Simulation summary

Q: What does r2SCAN give for NbW2HfO8 (P2/m)?
A: The heat of formation is -2.51 eV/atom.